| Compound | Symmetry | Theory | Width of the hyperbolic frequency range [eV] | Absorptive part ε2 of the interband dielectric function averaged from 800 to 2500 nm |
|---|---|---|---|---|
| V₂RhPd₂ | I4/mmm | DFT-r2SCAN | 0.00 | 61 |
| BaIr3Zn2 | P6/mmm | DFT-r2SCAN | 0.00 | 48 |